DFT results

Boltzmann equation in r²SCAN run on Be3CoSe4 [P-43m], temperature: 300 (remark: without scattering by spins) finished: mean lattice thermal conductivity at 300 K by the Boltzmann equation in r2SCAN = 39.10 W/(m K), lattice thermal conductivity in r2SCAN at 300 K in the worst direction = 39.1 W/(m K), ratio of the best direction's lattice thermal conductivity to the worst's at 300 K by the Boltzmann equation in r2SCAN = 1.00
revTPSS run on Fe3 Zn1 [Pm-3m] finished: formation energy = 0.02 eV/atom
r²SCAN+rVV10 run on Ge1 Ni1 S1 [P213], temperature: 300 finished: lattice thermal conductivity along c at 300 K by the Boltzmann equation in r2SCAN = 18.76 W/(m K)
r²SCAN+U run on O4 Ta1 V1 [I41md], temperature: 300 (remark: without scattering by spins) finished: lattice thermal conductivity in its best direction at 300 K by the Boltzmann equation in r2SCAN+U = 11.52 W/(m K), mean lattice thermal conductivity with one isotope of each element at 300 K by the Boltzmann equation in r2SCAN+U = 11.24 W/(m K), lattice thermal conductivity along a at 300 K by the Boltzmann equation in r2SCAN+U = 11.52 W/(m K), lattice thermal conductivity along b at 300 K by the Boltzmann equation in r2SCAN+U = 11.52 W/(m K), lattice thermal conductivity along c at 300 K by the Boltzmann equation in r2SCAN+U = 10.66 W/(m K)
r2SCAN run on potassium trifluorostannate(II) [Pnma] finished: shear modulus = 10 GPa, Young's modulus = 27 GPa
r2SCAN run on As9 Si13 [P2/m] finished: net magnetic moment = 0.00 μB/atom
r2SCAN run on dichromium pentoxide [C2/c] finished: density = 4.58 g/cm³, energy above competing phases = 176 meV/atom, cohesive energy = 4.76 eV/atom
r²SCAN+U run on Cr1 Hf1 O6 Sb1(1 0 0) surface [P21/c] finished: surface energy = 1.56 J/m2
r²SCAN+U+rVV10 run on F13 O2 V3 [Pnma] finished: bulk modulus = 16 GPa
r²SCAN+rVV10 run on ternary skutterudite Ge3Ir2S3(10-11) surface [R-3] finished: work function = 4.82 eV
HSE06 run on ordered Zr0.75Ti0.25NbO3N [Cm] finished: volume = 13.1 Å³/atom
r2SCAN run on Cs2 Ge1 Pb1(11-23) surface [R3] finished: surface energy = 0.21 J/m2
HSE06 run on LuCuCdZnTe4 [R3m], carriers: electrons finished: least vertical distance from the electrons' band to the next, near its edge, in HSE06, up to 5 eV = 1.18 eV, limited density-of-states mass of the electrons in HSE06 = 1.33 mₑ
r2SCAN run on CdIn2SiTe4 [I-42m], (110) surface finished: surface energy = 0.12 J/m2
r2SCAN run on Ca2 Cl2 O1(2 3 1) surface [Ibam] finished: surface energy = 0.51 J/m2
r2SCAN run on Ni3 Zn1 [Pm-3m] finished: largest atomic moment = 0.54 μB, magnetisation = 0.39 T, size of the spin polarisation at Fermi level = 57 %, lead of parallel spins over the best other order = 49 meV per magnetic atom
r2SCAN run on Al3 Rh1 [Cmcm] finished: density = 5.16 g/cm³, cohesive energy = 4.73 eV/atom, states at Fermi level = 0.245 per eV per atom
r²SCAN+rVV10 run on LiBeP [P4/nmm] finished: formation energy = -0.66 eV/atom
r²SCAN+U run on Hf1 O4 V1 [P21/c] finished: density = 7.43 g/cm³, energy above competing phases = 79 meV/atom
r2SCAN run on Mn2 Si1 [P-62m] finished: density = 5.86 g/cm³, cohesive energy = 4.03 eV/atom, states at Fermi level = 0.353 per eV per atom; vs experimental value: Mn2 Si1 (phase not stated): density 6.2 g/cm³ (288 K)
r²SCAN+rVV10 run on Cu6V2SeS7 [R3m], temperature: 300, grain: 50 finished: lattice thermal conductivity in its best direction at 300 K by the Boltzmann equation in r2SCAN = 9.63 W/(m K), mean lattice thermal conductivity with one isotope of each element at 300 K by the Boltzmann equation in r2SCAN = 9.19 W/(m K), share of the heat-carrying phonons' scattering that is by four-phonon collisions at 300 K by the Boltzmann equation in r2SCAN = 11.7 %, free path beyond which half of the heat is carried at 300 K by the Boltzmann equation in r2SCAN = 157.7 nm, lattice thermal conductivity along a at 300 K by the Boltzmann equation in r2SCAN = 8.79 W/(m K), lattice thermal conductivity along b at 300 K by the Boltzmann equation in r2SCAN = 8.79 W/(m K)
r2SCAN run on Ir1 Pt4 Se4(1 0 -3) surface [P21/c] finished: surface energy = 0.61 J/m2
r2SCAN run on Cs4 Ge3 Pb1 [P-43n] finished: density = 4.60 g/cm³, energy above competing phases = 7 meV/atom, cohesive energy = 2.48 eV/atom
DD-r²SCANH with spin-orbit coupling run on cristobalite-type boron arsenate finished: calculated band gap = 9.07 eV